PET-MAD-S 1.6 (machine-learned potential) gives Ti4Mo3 (Cm) (-1% biaxial strain in the (010) plane) a strain energy of 1.925 meV per atom and an average of the two in-plane principal stresses (tension taken as positive) of -1.945 GPa.

PET-OMat-S (machine-learned potential) gives Na4 O5 U1 (I4/m, tetragonal) (+1.5% uniaxial strain parallel to [001]) a strain energy of 1.125 meV per atom and a σ (uniaxial, tension positive) of 1.734 GPa.